According to HSE06, the (100) surface of Pd4Si [P4/nbm] (11.0 Å film) has a calculated band gap of 0.00 eV.
According to HSE06, the (010) surface of InGaAl2N4 [C2/m] (7.5 Å film) has a calculated band gap of 0.57 eV.
According to PBEsol+U, cubic LaCrF6 [Fm-3m] has a calculated band gap of 3.38 eV.
At the HSE06 level, rhombohedral MoCu5 [R32] shows a calculated band gap of 0.00 eV.
At the HSE06 level, the (001) face of tetragonal W2Mo [I4/mmm] (d_slab = 9.4 Å) shows a calculated band gap of 0.00 eV.
According to r2SCAN+SOC, the (100) face of tetragonal Au4Cu3 [I4/mmm] (d_slab = 4.4 Å) has a calculated band gap of 0.00 eV.
According to HSE06, HfS [I41md] has a calculated band gap of 0.32 eV.
At the HSE06 level, orthorhombic BaCd [Pmma] shows a calculated band gap of 0.00 eV.
According to LDA, tetragonal YRh2GaSi [P4/nmm] has a calculated band gap of 0.00 eV.
According to mTASK, the (11-20) face of rhombohedral ordered AlP0.2As0.2Sb0.6 [R3m] (d_slab = 8.4 Å) has a calculated band gap of 1.77 eV.
According to r2SCAN, a (11-20)-oriented slab of Rb4BeP2 (~9 Å thick, indexed on the ordered crystal's axes, outermost Be replaced by Cd) has a calculated band gap of 0.68 eV.
At the HSE06 level, the (100) face of tetragonal CaIrPtSi2 [P4/nmm] (d_slab = 8.2 Å) shows a calculated band gap of 0.00 eV.
At the PBE0 level, trigonal ScAgTe2 [P-3m1] shows a calculated band gap of 1.51 eV.
At the PBEsol level, trigonal SrFeRuO6 [P312] (remark: doubtful) shows a calculated band gap of 0.00 eV.
At the HSE06 level, monoclinic CaFeO2Cl [C2/m] (remark: not the ground state) shows a calculated band gap of 2.88 eV.
According to r2SCAN, the (110) face of MnP-type ZrTe (d_slab = 6.7 Å) has a calculated band gap of 0.00 eV.
At the r2SCAN+D3(BJ) level, a 2D sheet of monoclinic Mo3S5Te [Cm] (2 monolayers) shows a calculated band gap of 0.75 eV.
At the r2SCAN level, the (11-20) face of trigonal VCo2NiSi5 [P3m1] (d_slab = 5.6 Å) shows a calculated band gap of 0.00 eV.
According to HSE12s, the (001) face of orthorhombic Fe5Co6Si [Immm] (d_slab = 5.9 Å) has a calculated band gap of 0.00 eV.
At the PBE0 level, monoclinic Bi5SbTe4S5 [Cm] shows a calculated band gap of 1.26 eV.
According to HSE06, the (100) surface of MgHgTe2 [Pmn21] (4.6 Å film) has a calculated band gap of 2.68 eV.
At the PBEsol level, the (010) face of monoclinic Sc3TaNb2C6 [C2/m] (d_slab = 14.3 Å) shows a calculated band gap of 0.00 eV.
According to r2SCAN, the (11-20) face of rhombohedral ordered In0.4Al0.6P0.8Sb0.2 [R3m] (d_slab = 6.1 Å) has a calculated band gap of 0.50 eV.
According to LDA, tetragonal FeRh2Co [I-4m2] has a calculated band gap of 0.00 eV.